Computed values

O5 Pt1 Zn4 (space group P42/mmc, No. 131) by r²SCAN -> net magnetic moment 0.00 μB per atom
Ge8 K2 Li4 P24 Si16 Sr1 (space group P4/m, No. 83) by r²SCAN -> net magnetic moment 0.00 μB per atom
PtBe (space group P4/mmm) by r²SCAN -> net magnetic moment 0.00 μB per atom
Au1 Mn2 Te6 (space group Pbca, No. 61) by r²SCAN -> net magnetic moment 0.00 μB per atom